First-principles data

bare Cu(100) slab, reaction Ru(tmm)(CO)3 → Ru(tmm)(CO)2* + CO* (Ru(tmm)(CO)3 = tricarbonyl(trimethylenemethane)ruthenium) at a full inhibitor layer of aniline (bound by aniline → C6H6N* + ½ H2; 3.9 per nm²), 10 Pa gas pressure, 1.01 nm² cell
functional: transition-state theory on rev-vdW-DF2//r2SCAN+rVV10
remark: not checked against measurements; a surface atom is drawn up, over an unknown barrier; from a constrained structure, not a true saddle; with estimated vibrations
activation energy for reaction out of the adsorbed state from the Arrhenius equation at 250 °C: 2.39 eV
log10 of the forward rate constant from the adsorbed state (s⁻¹) at 250 °C: -10.2
log10(k$_{rev}$/s⁻¹) at 250 °C: 11.7
log10 of the forward turnover frequency in s⁻¹ at 250 °C, neglecting the reverse reaction: -19.7